DFT results

Be4OS3 in Pmn21; r2SCAN+rVV10; interfacial adhesion work W_adh with Ag(111) at the r²SCAN+rVV10 level: 0.54 J/m2; Wad/W_coh with Ag(111) (r²SCAN+rVV10): 0.23